Calculated properties

Q: What does strained cells' stresses (r2SCAN+rVV10) give for Cd2SbAs (space group P21/c) (temperature: 600, carriers: holes, doping: 19)?
A: The longitudinal elastic constant cl (input to AMSET) is 85 GPa.

Task: estimate the strained cells' stresses (r2SCAN) result for SrThN2 (space group R-3m) (temperature: 600, bands: hse06, carriers: holes, doping: 19).
Answer: longitudinal elastic constant cl (input to AMSET) 220 GPa

Q: What does strained cells' stresses (r2SCAN+U) give for delafossite CuRhO2 (temperature: 600, bands: hse06, carriers: holes, doping: 19)?
A: The longitudinal elastic constant cl (input to AMSET) is 242 GPa.

Task: estimate the strained cells' stresses (r2SCAN) result for Ag2InGaTe2Se2 (space group P1).
Answer: longitudinal elastic constant cl (input to AMSET) 69 GPa

Q: What does strained cells' stresses (r2SCAN) give for KTiTaO5 (space group Pnma) (temperature: 300, bands: hse06, carriers: holes, doping: 19)?
A: The longitudinal elastic constant cl (input to AMSET) is 134 GPa.

Task: estimate the strained cells' stresses (r2SCAN+rVV10) result for Ag3CuSi2Te6 (space group P1).
Answer: longitudinal elastic constant cl (input to AMSET) 71 GPa

Q: What does strained cells' stresses (r2SCAN+rVV10) give for RaBa2SrCe3ThAs8 (space group C2/m) (temperature: 600, bands: hse06, carriers: holes, doping: 19)?
A: The longitudinal elastic constant cl (input to AMSET) is 105 GPa.

Task: estimate the strained cells' stresses (r2SCAN) result for AgScTe2 (space group C2/m).
Answer: longitudinal elastic constant cl (input to AMSET) 66 GPa

Task: estimate the strained cells' stresses (r2SCAN+rVV10) result for Cs3In13As10 (space group R3m) (temperature: 600, bands: hse06, carriers: holes, doping: 19).
Answer: longitudinal elastic constant cl (input to AMSET) 81 GPa

Q: What does strained cells' stresses (r2SCAN+rVV10) give for PdSnS (space group P213) (temperature: 600, bands: hse06, carriers: holes, doping: 19)?
A: The longitudinal elastic constant cl (input to AMSET) is 178 GPa.

Task: estimate the strained cells' stresses (r2SCAN) result for MgZnAsI (space group P-3m1) (temperature: 900, bands: hse06, carriers: holes, doping: 19).
Answer: longitudinal elastic constant cl (input to AMSET) 41 GPa

Task: estimate the strained cells' stresses (r2SCAN) result for Se8S (space group C2) (temperature: 600, bands: hse06, carriers: holes, doping: 19).
Answer: longitudinal elastic constant cl (input to AMSET) 23 GPa

Task: estimate the strained cells' stresses (r2SCAN+rVV10) result for BiSbSe4 (space group Cm) (temperature: 600, bands: hse06, carriers: electrons, doping: 19).
Answer: longitudinal elastic constant cl (input to AMSET) 49 GPa

Q: What does strained cells' stresses (r2SCAN+rVV10) give for Lu3Au3Bi4 (space group I-43d) (temperature: 300, bands: hse06, carriers: holes, doping: 19)?
A: The longitudinal elastic constant cl (input to AMSET) is 134 GPa.

Task: estimate the strained cells' stresses (r2SCAN) result for silicon telluride (space group C2/m) (temperature: 900, bands: hse06, carriers: electrons, doping: 19).
Answer: longitudinal elastic constant cl (input to AMSET) 14 GPa

Q: What does strained cells' stresses (r2SCAN+rVV10) give for KTlIn2Te4 (space group I422) (temperature: 600, bands: hse06, carriers: electrons, doping: 19)?
A: The longitudinal elastic constant cl (input to AMSET) is 46 GPa.